[DFT-HSE06] MgFeGaO4 in Imma: calculated energy gap = 3.0 eV
[DFT-r2SCAN] O32PoZr15 in P1: calculated energy gap = 3.8 eV
[DFT-HSE06] Ca2MnN3 in Cmce: calculated energy gap = 1.8 eV
[DFT-HSE06] Lu3O7Sb in Cmcm: calculated energy gap = 4.7 eV